DFT results

## MgBi2O6 (space group P-42_1m, tetragonal)
HSE12 results
remark: doubtful: it includes the strain energy of another functional's geometry
relative energy vs. P42/mnm ordering: 122.9 meV/atom